Simulation summary

With HSE06, we obtain for WMoIr2Co4 (Amm2) (remark: doubtful) a ΔH_f of -0.1 eV atom⁻¹. Calculations on trigonal TiNi2Si6 (P-3m1, #164) with PBEsol+DMFT yield a maximum PM-phase persistent d-shell moment of 0.153 Bohr magnetons, a largest instantaneous d-shell moment m_inst of 1.647 Bohr magnetons and a mass enhancement m*/m of 1.100. Calculations on cubic Rb2ZrBr6 (Fm-3m, #225) with PBEsol yield a mean atomic volume of 33 Å³/atom. With PBEsol, we obtain for orthorhombic CsMg2Pb2As3 (Pmmm, #47) a mean atomic volume of 30 Å³/atom.